Calculations on InMn2Rh3 in P4/mmm (+1.6% uniaxial strain along [001]) with BLYP yield a density of states within about 0.2 eV of the Fermi energy of 0.645 states/eV per atom, a spin polarization near EF of 71.17 % and a largest atomic spin magnetic moment of 3.409 μ_B.